Calculated properties

1. monoclinic BaSrH3Cl (space group C2/m): r2SCAN meta-GGA electron effective mass 0.58 m_e
2. trigonal RbAu3Te2 (space group P-3m1): WC (remark: doubtful: it relaxed to a cell whose proportions differ from the given one's by over 8%) electron effective mass 0.23 m_e
3. tetragonal Cs5AgCl4 (space group I4/mmm): r²SCAN-L electron effective mass 0.42 m_e
4. orthorhombic SrGa2S2Se2 (space group Cccm): HSE12 electron effective mass 0.42 m_e
5. half-Heusler TiIrAs (space group F-43m): DFT-LDA electron effective mass 0.57 m_e
6. monoclinic ZrSnS4 (space group P2/m): r²SCAN+D3(BJ) (remark: doubtful: the gap is so narrow that the bands may be inverted) electron effective mass 0.42 m_e
7. half-Heusler TiRhBi: DFT (PBEsol) electron effective mass 0.66 m_e
8. monoclinic SnSi2Ge2 (space group Cm): TASK electron effective mass 0.26 m_e